PBEsol gives the 8-formula-unit SrZrO3 perovskite supercell with 4 Sn substituted for Zr (single stress-free SQS, space group P-1, pseudocubic axes a ≤ b ≤ c, single-domain response at 0 K and constant strain) (remark: the same calculation in r2SCAN+rVV10 missed its lab check) a lowest principal static dielectric constant of 21.8, an intermediate principal static relative permittivity of 24.3 and a maximum static dielectric eigenvalue ε_max of 25.2.

rev-vdW-DF2 predicts that a pair of identically oriented GaS monolayers stacked as AbbA BccB (-4% equibiaxial strain, bottom-up stacking notation, uppercase anions) (remark: not checked against measurements) has a calculated band gap E_g of 2.40 eV.

PBEsol on HSE06 geometries predicts that a Li substitutional on Al paired with a Sc substitutional on Al (LiAl–ScAl) in w-aluminum nitride (charge -1, spin 1/2, about Cs symmetry, nucleus: Sc with 5 N at 2.03 to 2.78 Å, part of the defect, 2.05 Å from the atom with the most spin) has a site spin magnetisation (Voronoi-cell integration) of 0.004 electrons.

G0W0@ωB97X-D3(BJ)//ωB97X-D3(BJ) gives gaseous AlF2Br (name: bromodifluoroaluminium) an IE of occupied level 1, numbered from the top with degenerate levels merged of 11.9 eV.

r2SCAN predicts that brittle cleavage along a (100) sheet of S solutes occupying Mo lattice sites in molybdenum [Im-3m, no. 229] (1 S per 4 primitive in-plane unit cells (planar density 2.52 × 10¹⁴ cm⁻²), electrically neutral cell, fracture plane between layers initially 1.58 Å apart) (remark: not checked against measurements; r2SCAN probably overstates the clean faces' magnetism) has a rigid ΔW_sep per S atom (doped minus pure crystal) of -3.01 eV, an ideal cleavage strength (rigid separation) of 37.3 GPa and a change in peak cohesive stress (σ_max − σ_max,pure)/σ_max,pure of -12.9 %.

rev-vdW-DF2 predicts that the formation of SiCl3* and Cl* from SiCl4* on the Ni/Si-terminated NiSi(111) slab with CO preadsorbed at a surface density of 6.9 nm⁻² (1.16 nm² surface supercell) (remark: this method missed its lab check on clean surfaces' barriers; the surface itself rearranges) has an energy barrier for the surface reaction from the adsorbed initial state of 1.67 eV, a transition-state energy relative to the gas-phase reactant of 1.16 eV and a ΔE_TS relative to the clean surface (gas-phase reference for both) of 1.05 eV.

RPBE on rescaled r2SCAN geometries predicts that a self-supporting film (orientation (101), thickness 1.13 nm) of ditungsten nitride [I4_1/amd, no. 141] (18-atomic-layer slab, W-terminated on both sides, each cut 0.94 Å above the next N/W layer) (remark: not checked against measurements) has an excess energy with respect to bulk at 0 K of 0.375 eV atom⁻¹ and a surface excess energy based on nominal area at 0 K of 2.76 J m-2.

TASK on r2SCAN+rVV10 geometries gives a parallel-plate capacitor of wurtzite-type Al0.67Sc0.33N(0001) with both Pd(110) plates grounded (8 cation layers, ordered zigzag chains of the minority cation, mismatch taken up by straining the fcc Pd, abrupt interfaces, no domain walls) (remark: not checked against measurements; the electrode is strained by up to 5.6%; an electrode reconstructed) an electric field across the film thickness (negative when opposing the polarisation) of -5.1 MV/cm.

transition-state theory on r2SCAN+rVV10 predicts that the ligand transfer F* + AlCl(CH3)2 → Cl* + AlF(CH3)2, which hands Cl to a top Si atom (originally bonded to 3 N and 1 F) on (0001)-oriented β-Si3N4 with a mixed surface termination of F (6.0 per nm²) and NH (6.0 per nm²) (surface unit cell of 1.50 nm²) (remark: this method missed its lab check on barriers; a higher saddle may lie on the way) has a log10 of the gas-surface reaction rate per open site in s⁻¹ at 1 Torr and 150 °C, gas phase as the initial state of -8.9, a log10 of the gas-surface reaction rate per open site in s⁻¹ at 1 Torr and 250 °C, gas phase as the initial state of -7.3, a log10 of the gas-surface reaction rate per open site in s⁻¹ at 1 Torr and 350 °C, gas phase as the initial state of -6.2, a log10 k_ads→TS (s⁻¹) at 150 °C, adsorbed state as reactant of -6.4, a log10 k_ads→TS (s⁻¹) at 250 °C, adsorbed state as reactant of -2.9 and a log10 k_ads→TS (s⁻¹) at 350 °C, adsorbed state as reactant of -0.6.

B3LYP-D4/C-PCM predicts that the second transition state in the aqueous cleavage of the Si-O bond of Si(CH3)(OH)2-OSi(OH)3 (a cluster model of a low-k organosilicate) by OH⁻ with N(CH3)4⁺ (3 further explicit waters, etchant at 1 mol/L, its parts already together, associative path; at this point: Si-O breaks) has a silicon–oxygen separation along the bond to the leaving group of 2.317 Å and a magnitude of the imaginary vibrational frequency of 156 cm-1.

optB88-vdW//rev-vdW-DF2 gives CH3NHCH2CH2N(CH3)CH3 adsorbed on the (100) facet of NiAl with Al as the terminating layer (remark: the same calculation in rev-vdW-DF2 missed its lab check on binding energies) a ΔG of adsorption at 200 °C and a pressure of 10 Pa, harmonic adsorbate model of -0.56 eV, a ΔG of adsorption at 300 °C and a pressure of 10 Pa, harmonic adsorbate model of -0.24 eV and a ΔG of adsorption at 400 °C and a pressure of 10 Pa, harmonic adsorbate model of 0.08 eV.

r2SCAN+rVV10 gives one Ar atom in amorphous Sc2O3 (at one cell's bottleneck, centred 1.19 Å from the nearest atom of the undisturbed glass, closest contact Ar to Sc 2.52 Å, at the transition state) (remark: a learned potential made the glass; bonds of the glass change; what the saddle joins is unconfirmed; a lower path may be missing; the top is approximate, as no saddle converged) a highest harmonic frequency of the guest (host atoms fixed) of 310 cm-1 and a 2nd highest harmonic frequency of the guest (host atoms fixed) of 220 cm-1.

HSE06 on r2SCAN geometries predicts that an In atom (bonded to 5 O; 3.99 Å from the defect) at two interstitial H from a split H2 (charge 0; as one H on metal and a hydroxyl; the metals nearest to either H are In at 1.8 Å, In at 2.6 Å, In at 2.6 Å, In at 2.6 Å and In at 2.7 Å) in amorphous In-Ga-Zn oxide (In:Ga:Zn = 4:1:1) (remark: such values missed their lab check, which had only other elements; a learned potential made the glass; the sign means little, as η is near 1) has a C_Q(¹¹⁵In) of -206 MHz.

HSE06 gives a Tc substitutional on Ge (TcGe) in rutile germanium dioxide [P4_2/mnm, no. 136] (spin-polarized, total moment 2 μB at charge state +1 and 3 μB at charge state 0) (remark: such values missed their lab check) a luminescence band width at 0 K for capture of an electron by the defect with charge +1 of 0.63 eV.

PW6B95-D3(BJ)//ωB97X-D3(BJ) predicts that the reactant complex of the gas-phase oxidative addition Ir(C2H4)Cp + HBr → IrH(C2H4)CpBr (calculated as a singlet) (remark: not checked against measurements) has a 298 K enthalpy referenced to the isolated reactants of -56.2 kJ/mol.

r2SCAN gives a Zn atom (with a share of the trapped electrons; neighbours O at 2.01, 2.01 and 2.23 Å; nearest metal Ga at 2.49 Å; 1.6 Å from the defect) at an O vacancy (charge 0; the missing O was bonded to 2 Ga and 1 Zn; nearest metals Zn at 1.6 Å, Ga at 1.7 Å, Ga at 2.4 Å, Ga at 3.1 Å and Ga at 3.2 Å) in non-crystalline Ga-Zn oxide of metal composition Ga:Zn = 2:1 (remark: a learned potential made the glass) a number of s electrons gained within the atom's sphere on introducing the defect of 0.07.

r2SCAN gives V_Ga near the interface of pseudomorphic Al0.25Ga0.75N on GaN(0001) (distance 4.2 Å into the Al0.25Ga0.75N from interface 1, Ga-face GaN(0001) against Al0.25Ga0.75N, site coordinated by 4 N) (remark: one site in one model; the defect moves or rebonds away from this site; not converged with the cell's size; a broken-symmetry spin state; the same calculation in HSE06 missed its lab check) a Hubbard U of the defect level, U_eff, with q = +2 as the middle charge state of -0.76 eV.

rev-vdW-DF2 predicts that an ordered monolayer of the carboxylic acid C13H23F3O2 (R-COOH → RCOO* + ½ H2, R = 12,12,12-trifluorododecyl) on clean Al(111) (coverage 4.15 molecules nm⁻², 2 per surface cell) has a number of gauche dihedrals in the tail chains of 0 per cell, an average number of molecule–surface bonds of 2 per molecule and a bond length ⟨r(O_mol–Al_surf)⟩ of 1.93 Å.

LAK on r2SCAN geometries predicts that an O atom (bonded to 2 In and 2 Zn; 3.62 Å from the defect) at interstitial H (charge -1; as a hydroxyl; nearest metals Zn at 2.3 Å, Zn at 2.5 Å, In at 2.8 Å, Zn at 3.3 Å and In at 3.3 Å) in amorphous In-Zn oxide (In:Zn = 1:1) (remark: such values missed their lab check; a learned potential made the glass; it may ionize in a larger cell; metals trap two of the electrons, and in HSE06 such forms are almost never as stable as charge +1) has a ¹⁷O C_Q of -2.15 MHz.

rev-vdW-DF2 gives O2 adsorbed on Rh(211) precovered with 1.7 (Cp) per nm² (1.78 nm² cell) (remark: this method missed its lab check on clean surfaces; it may split as it lands; the search may have missed a lower arrangement of the layer) an adsorption energy ΔE_ads (exothermic negative) of -2.38 eV.

HSE06 predicts that Be on Ga's site next to C on O's site in beta-Ga2O3 [C2/m] (charge 0, spin 1/2, on the Ga site with 4 O at a mean 1.84 Å and the O site with 3 Ga at a mean 1.87 Å, about C1 symmetry, nucleus: Ga with 4 O at 1.81 to 2.01 Å, 2.83 Å from the atom with the most spin) (remark: this charge is never the stable one; the isotropic part lacks core polarization) has a ⁶⁹Ga A-tensor eigenvalue of least magnitude of 82.3 MHz, a gallium-69 hyperfine parameter along the principal axis of second-strongest coupling of 83.2 MHz and a largest-magnitude principal value of the ⁶⁹Ga hyperfine tensor of 101 MHz.

ωB97X-D3(BJ) gives WO(NH2)F3 + NH3 → WO(NH2)2F2 + HF (gas-phase protonolysis) a r(W–F) of the reacting bond in the first reactant of 1.86 Å, a Mayer bond order (MBO) of the reactive W–F bond in the first reactant of 0.99, a W Hirshfeld charge (first reactant) of 0.94 e, an internuclear distance of the reacting H–N bond in the second reactant of 1.01 Å and a Mayer bond order (MBO) of the reactive H–N bond in the second reactant of 1.00.

HSE06 on r2SCAN geometries gives an O atom (bonded to 3 Ga; 3.51 Å from the defect) at interstitial H (charge -1; as a hydroxyl; nearest metals Ga at 2.5 Å, Zn at 2.5 Å, Ga at 2.6 Å, Ga at 2.7 Å and Ga at 2.9 Å) in non-crystalline Ga-Zn oxide of metal composition Ga:Zn = 5:1 (remark: such values missed their lab check; a learned potential made the glass; metals trap two of the electrons) a ¹⁷O C_Q of 5.32 MHz.

r2SCAN predicts that a Ti substitutional on Si paired with a C vacancy (TiSi–VC) in 4H-silicon carbide (4H polytype, +2 charge state, C site with 4 Si neighbors at 1.88–1.90 Å and Si site with 4 C neighbors at 1.88–1.89 Å) (remark: the vacancy's electrons may be shared out unevenly) has an avg. Bader charge (3 Si sites, 2.4 Å from defect center) of 2.16 e, an avg. Bader charge (3 C sites, 2.5 Å from defect center) of -2.44 e, a QTAIM charge of a single C atom 2.9 Å away from the defect centre of -2.68 e, an avg. Bader charge (4 C sites, 3.2 Å from defect center) of -2.69 e, an avg. Bader charge (2 Si sites, 3.2 Å from defect center) of 2.74 e and an avg. Bader charge (2 C sites, 3.8 Å from defect center) of -2.71 e.

HSE06 on r2SCAN geometries gives an O atom (neighbours Ga at 1.89 Å (which has 4 O), In at 2.23 Å (4 O), In at 2.26 Å (5 O), In at 2.46 Å (5 O); 3.45 Å from the defect) at an O vacancy holding one H (charge 0; as H on metal; the missing O was bonded to 2 In and 1 Ga; nearest metals Ga at 2.0 Å, In at 2.1 Å, In at 2.2 Å, In at 3.2 Å and Zn at 3.3 Å) in amorphous In-Ga-Zn oxide (In:Ga:Zn = 1:2:1) (remark: a learned potential made the glass; it may ionize in a larger cell; this form is never the stable one in HSE06) a site-projected s spin magnetisation (PAW sphere) of 0.021 electrons and an atomic p spin population (PAW sphere) of 0.078 electrons.

rev-vdW-DF2//r2SCAN+rVV10 gives the ligand transfer F* + Al(C2H5)3 → C2H5* + AlF(C2H5)2, which hands C2H5 to a top Al atom (originally bonded to 2 O and 2 F) on fluorinated α-Al2O3 (0001) surface with an F coverage of 10.2 nm⁻² (surface unit cell of 1.37 nm²) (remark: not checked against measurements; the starting site has a lower form) a pre-reaction adsorption energy, negative for a bound state of -1.17 eV, a reaction energy from the separated reactants to the separated products of -0.54 eV, an energy of reaction from the isolated reactants to the adsorbed products, without desorption of -1.46 eV and a desorption energy of the volatile product of 0.92 eV.

r2SCAN predicts that an O atom (bonded to 1 In, 1 Ga and 1 Zn; 2.78 Å from the defect) at an O vacancy holding one H (charge +1; as H on metal; the missing O was bonded to 1 In, 2 Ga and 1 Zn; nearest metals Ga at 1.8 Å, In at 2.0 Å, Ga at 2.6 Å, Zn at 3.1 Å and Ga at 3.2 Å) in amorphous mixed oxide of indium, gallium and zinc in the atomic proportions 3:2:1 (remark: not checked against measurements; a learned potential made the glass; without the cell's charged background, about 0.2 eV higher per unit of positive charge; with the core hole its sign may differ) has an initial-state O 1s core-level binding energy shift relative to the O average in the defect-free film of 0.05 eV and an initial-state oxygen 1s core-electron binding energy minus that of the same atom without the defect of 0.23 eV.

r2SCAN predicts that a Si substitutional on In paired with an In vacancy (SiIn–VIn) in c-indium oxide (charge -2, C1 symmetry, local vibrational mode: the 2nd highest of 4) (remark: its lab check passed, but had no case like this) has a harmonic vibrational wavenumber of 856 cm-1 and a harmonic frequency with the defect's ²⁸Si replaced by ³⁰Si of 852 cm-1.

r2SCAN+rVV10 gives a free-standing (011) film of 8 cation layers cut from polar orthorhombic (Pca21) HfO2 (polar axis c, with 2 H2O taken up on each face per 37 Å² cell) (remark: not checked against measurements; the bare film is only metastable; sensitive to the arrangement of H) a change in ionization potential relative to the bare film (from the bulk VBM, averaged over both surfaces) of -0.44 eV.

HSE06 gives a substitutional Al atom paired with a substitutional N atom (AlC–NC) in cubic diamond (carbon) (charge -1, spin 1/2, about Cs symmetry, nucleus: N with 2 C at 1.41 Å and 1 Al at 1.71 Å, part of the defect, 1.99 Å from the atom with the most spin) a PAW-sphere p spin population of the atom of 0.142 electrons.

HSE06-D3(BJ)//r2SCAN+rVV10 gives the etch step (*Ge)GeHF2 + HCl(g) → *GeH + GeHClF2(g) (HCl breaking the last Ge-Ge back bond) on Ge(111), with one H on each top Ge atom (1.25 nm² cell) (remark: r2SCAN+rVV10 missed its lab check on barriers) an activation energy from the adsorbed state of 1.70 eV, a ΔE_TS vs. isolated reactants of 1.41 eV and an E_a,rev (from adsorbed products) of 1.54 eV.

transition-state theory with Eckart tunneling on ωB97M-V//ωB97X-D3(BJ) predicts that the gas-phase abstraction Ir(cod)Cp + OH → Ir(cyclo[CH2CH2CHCHCH2CHCHCH])Cp + H2O (cod: 1,5-cyclooctadiene) (remark: not checked against measurements; overstated, as the saddle lies below the reactants) has a log₁₀ of the second-order rate constant (cm³ molecule⁻¹ s⁻¹) in the infinite-pressure limit at 100 °C of -11.2, a log₁₀ of the second-order rate constant (cm³ molecule⁻¹ s⁻¹) in the infinite-pressure limit at 200 °C of -11.6, a log₁₀ of the second-order rate constant (cm³ molecule⁻¹ s⁻¹) in the infinite-pressure limit at 300 °C of -11.9 and a log₁₀ of the second-order rate constant (cm³ molecule⁻¹ s⁻¹) in the infinite-pressure limit at 400 °C of -12.1.